DFT results

| Crystal | Symmetry | Functional | Calculated least direct gap [eV] | Calculated band gap with spin-orbit coupling [eV] |
|---|---|---|---|---|
| Pb<sub>3</sub>TiO<sub>6</sub> | Cm | DFT-HSE06 | 2.67 | 2.59 |